Calculated properties

The (10-10) surface of Ru3Co intermetallic [P63/mmc, #194] (9.1 Å thick layer) was studied in CHGNet 0.3.0 (machine-learned potential), where its surface energy equals 1.7 J/m². Within r²SCAN, the (001) surface of MoAl2 intermetallic [Cmcm, #63] (5.5 Å thick layer) is found to have a surface energy of 2.4 J/m². the (010) Sc3AsTe2 surface [C2/c, #15] (18.0 Å thick layer) was studied in r²SCAN, where its surface energy equals 1.2 J/m². Within SG4, the (100) surface of TiNi2Al5 intermetallic [I4/mmm, #139] (7.8 Å thick layer) (remark: doubtful: it includes the strain energy of another functional's geometry) is found to have a surface energy of 2.0 J/m². Within SG4, the (110) surface of NbRuNiAl [F-43m] (8.6 Å film) is found to have a surface energy of 2.2 J/m². The (10-11) surface of Ta2Nb5 intermetallic [R-3m, #166] (7.9 Å thick layer) was studied in r2SCAN+SOC, where its surface energy equals 2.6 J/m². The (110) surface of Ti4RuAg intermetallic [P4/mmm, #123] (6.4 Å thick layer) was studied in HSE06 (remark: doubtful: it includes the strain energy of another functional's geometry), where its surface energy equals 2.2 J/m². Within HSE06, the (100) BaBF5 surface [Pmn21, #31] (5.0 Å thick layer) is found to have a surface energy of 0.2 J/m².